Calculated properties

N-for-O substitution near the interface of a-SiO$_{2}$ capping a-InGaZnO$_{4}$ (model 2), 3.5 Å from interface 1 on the amorphous InGaZnO$_{4}$ side / hybrid DFT (HSE06) (remark: one site in one model; a metastable level; the glass itself may hold the carrier; the defect moves or rebonds away from this site; an unsure charge correction; this method missed its lab check) / E$_{t}$ − E$_{v}$ (+7/+6), a-InGaZnO$_{4}$ 1.85 eV